First-principles data

HfN in Fm-3m, Br trapped at a vacancy of N; DFT (r2SCAN) (remark: not checked against measurements; the small cell strains the interstitial, raising its energy); log₁₀ cv for 50% Br trapping at 100 °C (cv in vacancies per host atom) -76.1; log₁₀ cv for 50% Br trapping at 400 °C (cv in vacancies per host atom) -41.9; log₁₀ cv for 50% Br trapping at 800 °C (cv in vacancies per host atom) -26.1